Relaxed structures from a DFT study of the gas-phase protolysis SiH3N(CH3)2 + H2O2 → SiH3OOH + HN(CH3)2

They can include metastable forms and fragments. Learned potentials proposed many of the starting structures.

A free molecule (4 H, 2 O and 1 Si atoms, singlet), relaxed in ωB97X-D3(BJ):
7
pbc="F F F"
O 0.333 -0.761 1.453
H -0.462 -0.905 1.989
O 0.064 0.553 0.919
Si 0.03 0.306 -0.744
H -0.188 1.667 -1.29
H -1.09 -0.598 -1.107
H 1.313 -0.262 -1.221

The products' complex (2 C, 11 H, 1 N, 2 O and 1 Si atoms, singlet), relaxed in ωB97X-D3(BJ):
17
pbc="F F F"
C 0.957 -0.834 -1.695
H 0.799 -0.333 -2.661
H 0.034 -1.378 -1.44
H 1.773 -1.574 -1.806
N 1.226 0.163 -0.659
C 1.517 -0.439 0.643
H 2.374 -1.139 0.611
H 0.632 -0.996 0.988
H 1.722 0.351 1.379
Si -2.407 0.49 1.251
H -3.637 1.046 0.64
H -2.074 -0.808 0.606
H -2.6 0.287 2.711
O -1.026 1.693 -0.297
H -0.18 1.181 -0.472
O -1.119 1.547 1.143
H 2.008 0.744 -0.943
